At the r2SCAN + SOC level, Zn(BF₄)₂ (zinc fluoroborate) in C2/c, #15 shows a valence-band spin-splitting energy of 0.00 meV, a valence-band spin-splitting coefficient α of 0.00 eV Å, a CB spin splitting of 0.00 meV and a conduction-band spin-splitting coefficient α of 0.00 eV Å.
At the DFT-r2SCAN level, YAm₆O₁₂ in R-3, #148 shows a plasma energy of 0.79 eV, a root-mean-square Fermi velocity of 0.78 ×10⁵ m/s, a ρ·λ of 67.0 ×10⁻¹⁶ Ω m², a minimum plasma energy ħω_p of 0.78 eV, a largest intraband plasma frequency of 0.79 eV and a product of resistivity and electron mean free path along the most favourable axis of 61.8 ×10⁻¹⁶ Ω m².
According to r2SCAN+U, HgZnNiF6 in P-31c has a K/G of 3.90, a longitudinal speed of sound of 4.41 km s⁻¹, a shear wave velocity of 1.93 km s⁻¹, an average elastic wave velocity vm of 2.18 km s⁻¹, a Debye temperature (ΘD) of 275 K and a lower limit of lattice thermal conductivity of 0.83 W/(m·K).
According to DFT-r2SCAN, NbN (niobium mononitride) in I4₁md, #109 has an avg. Bader charge (Nb) of 1.59 e and an avg. Bader charge (N) of -1.59 e.